First-principles data

r²SCAN predicts that Ga4PtRh3 [I4/mmm, tetragonal] has a mean atoms-in-molecules (AIM) basin volume for Rh of 16.3 Å^3, a mean atoms-in-molecules (AIM) basin volume for Pt of 18.7 Å^3 and a mean atoms-in-molecules (AIM) basin volume for Ga of 10.9 Å^3. r²SCAN predicts that LiSmP4O12 [C2/c] has a me* of 0.55 m_e. r²SCAN predicts that MoSc2C2 [C2/c, monoclinic] has a R at λ = 450 nm of 38 %, a R at λ = 550 nm of 33 %, a R at λ = 633 nm of 41 % and a R at λ = 650 nm of 44 %. r²SCAN gives CuPt6Ni [P4/mmm, tetragonal] a net magnetization of 0.00 Bohr magnetons per atom. r²SCAN predicts that the 193Ir Mössbauer spectrum of InIr4Sc5 [P4/mmm, tetragonal] has an average isomer shift relative to Ir metal of 1.31 mm/s. r²SCAN predicts that CaGeIrO6 [P-31c] has a formation enthalpy of -1.72 eV atom⁻¹. r2SCAN+rVV10 gives PbFr2Br2Cl2 [I4/mmm, tetragonal] a shortest Pb–Cl bond length of 2.81 Å, a shortest Pb–Br bond length of 3.00 Å and a shortest Fr–Br bond length of 3.62 Å. r²SCAN gives Y2NiGa10 [I4/mmm] a mean atoms-in-molecules (AIM) basin volume for Y of 17.3 Å^3, a mean atoms-in-molecules (AIM) basin volume for Ni of 14.3 Å^3 and a mean atoms-in-molecules (AIM) basin volume for Ga of 18.7 Å^3. r²SCAN gives SrHf4P6O24 [R-3, rhombohedral] a mean atoms-in-molecules (AIM) charge on Sr of 1.73 e, a mean atoms-in-molecules (AIM) charge on Hf of 2.86 e, a mean atoms-in-molecules (AIM) charge on P of 3.92 e and a mean atoms-in-molecules (AIM) charge on O of -1.53 e. HSE06 predicts that Sc3InN2 [P63/mmc] has a calculated SOC-corrected band gap of 0.00 eV. r2SCAN+rVV10 predicts that B1 ThSe has a bare intraband plasma frequency ħω_p of 5.47 eV, a lowest plasmon excitation energy of 2.71 eV, an extent of the optically clear region above the plasmon energy of 0.00 eV, a localised surface plasmon Q factor (−ε1/ε2) for 633 nm light of 1.8, a total solar absorptance of an opaque surface of 31 % and a luminous transmittance of a 10 nm thick film of 61 %. r2SCAN+rVV10 gives RuAgH2Cl8 [P-1, triclinic] an electron effective mass at 4° from [110] of 1.8 m_e, an electron effective mass at 6° from [1−10] of 6.3 m_e and an electron effective mass at 2° from the normal to the ab plane of 22 m_e. r²SCAN gives Al7La2 [P-3m1, trigonal] a bare intraband plasma frequency ħω_p of 3.93 eV, a minimum unscreened plasma energy over polarizations of 3.02 eV, a lowest plasmon excitation energy of 13.57 eV, a localised surface plasmon Q factor (−ε1/ε2) for 633 nm light of 0.15, a total solar absorptance of an opaque surface of 34 % and a luminous transmittance of a 10 nm thick film of 14 %. r²SCAN gives IrScSrO6 [P312, trigonal] a Fermi-level density of states of 0.52 per eV per atom. r²SCAN predicts that Heusler InPd2Mg has a 4d orbital population per Pd atom (occupied states) of 9.5, an occupied Pd 4d band center relative to the Fermi level of -3.22 eV, a 5s orbital population per In atom (occupied states) of 1.2, an occupied In 5s band center relative to the Fermi level of -6.40 eV, a 5p orbital population per In atom (occupied states) of 2.5 and an occupied In 5p band center relative to the Fermi level of -3.27 eV. r²SCAN gives Al2Ga5Sc5 [C2/m, monoclinic] a main component Vzz of the EFG tensor at Al of 2.35 ×10²¹ V/m², an EFG asymmetry (Al) of 0.11, an Al quadrupolar coupling constant CQ (absolute value) of 8.32 MHz and a highest Al NQR frequency of 2.49 MHz.